Task: estimate the r2SCAN meta-GGA result for Y3Co8Al (R3m).
Answer: mean net atomic charge of Y from Bader analysis 1.48 e, mean net atomic charge of Co from Bader analysis -0.63 e and mean net atomic charge of Al from Bader analysis 0.57 e